Simulation summary

crystal, system, theory, remark, result
reaction Ru(EtCp)(dmpd)* → Ru(dmpd)* + (EtCp)* on Ru(0001) precovered with 10.1 H per nm², "1.59 nm² cell, dmpd: 2,4-dimethylpentadienyl", rev-vdW-DF2, "this method missed its lab check on clean surfaces' barriers; the layer rearranges into a higher form than its reference, and a lower one may exist; the search may have missed a lower arrangement of the layer; DFT didn't follow the whole path; the saddle is mainly another motion than the bond's breaking", reaction barrier measured from the adsorbed reactant 1.54 eV
the reaction MoO2Br2* → MoOBr2* + O* on Mo(111), -, rev-vdW-DF2, this method missed its lab check; it probably has a faster way to split, reaction barrier measured from the adsorbed reactant 0.76 eV; ETS relative to the gas-phase reactant -5.70 eV